According to DFT (LDA), a Bi-for-Al substitution (site 1 of 2) in D022 tantalum trialuminide (1 out of 27) has a density of states within about 0.4 eV of the Fermi level of 0.286 states/eV per atom.
According to rev-vdW-DF2, a neutral Al-on-Pd antisite in La₂Ir₃PdAl₄ [P4̄m2] (40 atoms/cell) has a density of states within about 0.4 eV of the Fermi level of 0.650 states/eV per atom.
At the r2SCAN-L level, Rh substituting for Cr in C11b Cr2Al [I4/mmm] (1 in 18) shows a density of states within about 0.4 eV of the Fermi level of 0.711 states/eV per atom.
According to DFT-PBEsol, Ni₇RhPd₂ [C2] has a density of states within about 0.4 eV of the Fermi level of 1.481 states/eV per atom, a spin polarisation near the Fermi level of -52.33 %, a largest spin moment on one atom of 0.801 μB and an energy of mixing from Rh4Pd and Ni4Pd in the Immm structure of 1.198 meV/atom.
According to DFT (r2SCAN), a neutral Cu vacancy defect in Y₅Co₂Cu [Fmmm] (32 atoms/cell) has a density of states within about 0.4 eV of the Fermi level of 1.038 states/eV per atom.
According to hybrid DFT (HSE06), a neutral Cu vacancy defect in CuFe₂Ge₂ [Pmma] (30 atoms/cell) has a density of states within about 0.4 eV of the Fermi level of 0.288 states/eV per atom, a spin polarisation near the Fermi level of -18.90 %, a net spin moment of the cell of 29.1 μB and a largest spin moment on one atom of 2.771 μB.
According to DFT-PBEsol, In substituting for Ge (next to 6 Cu and 3 Sc) in ScCuGe [P-62m] (11.1% In) has a density of states within about 0.4 eV of the Fermi level of 0.293 states/eV per atom.
According to DFT-PBEsol, Cd substituting for Nb in D022 NbAl3 [I4/mmm] (6.25% Cd) has a density of states within about 0.4 eV of the Fermi level of 0.226 states/eV per atom.
At the HISS level, Ba₂SrFeSn₂O₉ [P3m1] shows a density of states within about 0.4 eV of the Fermi level of 0.075 states/eV per atom, a spin polarisation near the Fermi level of 99.98 % and a largest spin moment on one atom of 3.875 μB.
According to DFT (r2SCAN), an Ag-for-Au substitution in Sr₃Au₂ [R3̄] (1 out of 12) has a density of states within about 0.4 eV of the Fermi level of 0.668 states/eV per atom.
At the HISS level, a Co-for-Ni substitution (site 1 of 2) in G-phase Ti₆Ni₇Al₁₆ (1 out of 7) shows a density of states within about 0.4 eV of the Fermi level of 0.235 states/eV per atom.
At the HISS level, LaRh2B2N [I4/mmm] shows a density of states within about 0.4 eV of the Fermi level of 0.103 states/eV per atom.
At the r2SCAN+SOC level, a neutral Zr vacancy in HfZrCS [R3m] (28-atom cell) shows a density of states within about 0.4 eV of the Fermi level of 0.253 states/eV per atom.
At the rev-vdW-DF2 level, a Fe-for-Pd substitution (site 1 of 4) in Pd₂₀Te₇ [R3̄] (1 out of 20) shows a density of states within about 0.4 eV of the Fermi level of 0.509 states/eV per atom, a spin polarisation near the Fermi level of -14.71 %, a net spin moment of the cell of 3.164 μB and a largest spin moment on one atom of 2.858 μB.
According to r2SCAN+SOC, a neutral Au-on-Sn antisite (site 2 of 5) in PdAu3Cu3Sn5 [Cm] (36-atom cell) has a density of states within about 0.4 eV of the Fermi level of 0.389 states/eV per atom.
According to hybrid DFT (HSE06), PtPd2Al [Fmmm] has a density of states within about 0.4 eV of the Fermi level of 0.402 states/eV per atom.